DFT results

We ran HSE06 on PbAgY (P-62m) (DFT-r2SCAN optimised crystal structure) and found that its ρ₀λ product along a (constant mean free path approximation) is 177 ×10⁻¹⁶ Ω m², its ρ₀λ product along c (constant mean free path approximation) is 74.2 ×10⁻¹⁶ Ω m² and its resistivity × mean free path (constant MFP, based on direction-averaged conductivity) is 121 ×10⁻¹⁶ Ω m². We ran r²SCAN on β-PbLi (Pm-3m) (DFT-r2SCAN optimised crystal structure) (remark: the lattice has imaginary phonons at 295 K in one or more functionals) and found that its ρ₀λ figure of merit in the constant-mean-free-path approximation is 8.36 ×10⁻¹⁶ Ω m². We ran LAK on AlYSi (Cmcm) (crystal structure from r2SCAN, cell edges a, c, b in order of increasing length) and found that its ρ₀λ product along a (constant mean free path approximation) is 13.2 ×10⁻¹⁶ Ω m², its resistivity–mean free path product for transport along b, constant-λ approximation is 34.8 ×10⁻¹⁶ Ω m², its ρ₀λ product along c (constant mean free path approximation) is 20.4 ×10⁻¹⁶ Ω m² and its resistivity × mean free path (constant MFP, based on direction-averaged conductivity) is 19.5 ×10⁻¹⁶ Ω m². When MnP-type PtSi is calculated with RPBE (remark: not checked against measurements; the phonons aren't converged; the lattice has imaginary phonons at 295 K in one or more functionals), the ρ₀λ product along a (constant mean free path approximation) is 16.0 ×10⁻¹⁶ Ω m², the resistivity–mean free path product for transport along b, constant-λ approximation is 17.0 ×10⁻¹⁶ Ω m², the ρ₀λ product along c (constant mean free path approximation) is 19.3 ×10⁻¹⁶ Ω m² and the product of bulk resistivity and electron mean free path, averaged over current directions, with constant mean free path is 17.3 ×10⁻¹⁶ Ω m². When Au (Fm-3m) (r2SCAN structure) is calculated with LAK, the ρ₀λ figure of merit in the constant-mean-free-path approximation is 8.51 ×10⁻¹⁶ Ω m². When β-AlLi (Fd-3m) (DFT-r2SCAN optimised crystal structure) is calculated with HSE06, the ρ₀λ figure of merit in the constant-mean-free-path approximation is 51.7 ×10⁻¹⁶ Ω m². When Na2AuSn3 (P63/mmc) (r2SCAN structure) is calculated with HSE06, the ρ₀λ product along a (constant mean free path approximation) is 75.1 ×10⁻¹⁶ Ω m², the ρ₀λ product along c (constant mean free path approximation) is 79.3 ×10⁻¹⁶ Ω m² and the resistivity × mean free path (constant MFP, based on direction-averaged conductivity) is 76.5 ×10⁻¹⁶ Ω m². When Mo2Ni6P3 (Pmmn) (r2SCAN structure, axes a < c < b) is calculated with r²SCAN, the ρ₀λ product along a (constant mean free path approximation) is 16.7 ×10⁻¹⁶ Ω m², the resistivity–mean free path product for transport along b, constant-λ approximation is 28.9 ×10⁻¹⁶ Ω m², the ρ₀λ product along c (constant mean free path approximation) is 23.2 ×10⁻¹⁶ Ω m² and the resistivity × mean free path (constant MFP, based on direction-averaged conductivity) is 21.8 ×10⁻¹⁶ Ω m². We ran r2SCAN + SOC on NbCuTe₂ (P2₁/m) (crystal structure from r2SCAN, cell edges b, a, c in order of increasing length) and found that its resistivity × mean free path (constant MFP, based on direction-averaged conductivity) is 44.5 ×10⁻¹⁶ Ω m². When B2 ZnAg is calculated with TASK (remark: not checked against measurements), the ρ₀λ figure of merit in the constant-mean-free-path approximation is 8.11 ×10⁻¹⁶ Ω m². When RuScP (P-62m) (DFT-r2SCAN optimised crystal structure) is calculated with r2SCAN + SOC, the ρ₀λ product along a (constant mean free path approximation) is 94.9 ×10⁻¹⁶ Ω m², the ρ₀λ product along c (constant mean free path approximation) is 6.48 ×10⁻¹⁶ Ω m² and the resistivity × mean free path (constant MFP, based on direction-averaged conductivity) is 17.1 ×10⁻¹⁶ Ω m². When Al₃Hf₃C₅ (P6₃/mmc) (DFT-r2SCAN optimised crystal structure) is calculated with LAK, the ρ₀λ product along a (constant mean free path approximation) is 22.3 ×10⁻¹⁶ Ω m², the ρ₀λ product along c (constant mean free path approximation) is 1690 ×10⁻¹⁶ Ω m² and the resistivity × mean free path (constant MFP, based on direction-averaged conductivity) is 33.2 ×10⁻¹⁶ Ω m². We ran r2SCAN + SOC on Chevrel phase LiMo6Se8 (R-3) (r2SCAN structure) and found that its ρ₀λ product along a (constant mean free path approximation) is 43.9 ×10⁻¹⁶ Ω m², its ρ₀λ product along c (constant mean free path approximation) is 47.3 ×10⁻¹⁶ Ω m² and its resistivity × mean free path (constant MFP, based on direction-averaged conductivity) is 45.0 ×10⁻¹⁶ Ω m². We ran LAK on BaSi (Cmcm) (relaxed using the r2SCAN functional, c the shortest axis and b the longest) and found that its ρ₀λ product along a (constant mean free path approximation) is 139 ×10⁻¹⁶ Ω m², its resistivity–mean free path product for transport along b, constant-λ approximation is 167 ×10⁻¹⁶ Ω m², its ρ₀λ product along c (constant mean free path approximation) is 55.7 ×10⁻¹⁶ Ω m² and its resistivity × mean free path (constant MFP, based on direction-averaged conductivity) is 96.4 ×10⁻¹⁶ Ω m². We ran r²SCAN on RhAs (Pnma) (r2SCAN structure, axes b < a < c) and found that its ρ₀λ product along a (constant mean free path approximation) is 30.1 ×10⁻¹⁶ Ω m², its resistivity–mean free path product for transport along b, constant-λ approximation is 19.9 ×10⁻¹⁶ Ω m², its ρ₀λ product along c (constant mean free path approximation) is 15.9 ×10⁻¹⁶ Ω m² and its resistivity × mean free path (constant MFP, based on direction-averaged conductivity) is 20.5 ×10⁻¹⁶ Ω m². We ran r2SCAN + SOC on B31 RhSi (remark: not checked against measurements) and found that its ρ₀λ product along a (constant mean free path approximation) is 110 ×10⁻¹⁶ Ω m², its resistivity–mean free path product for transport along b, constant-λ approximation is 16.3 ×10⁻¹⁶ Ω m², its ρ₀λ product along c (constant mean free path approximation) is 31.5 ×10⁻¹⁶ Ω m² and its product of bulk resistivity and electron mean free path, averaged over current directions, with constant mean free path is 29.4 ×10⁻¹⁶ Ω m².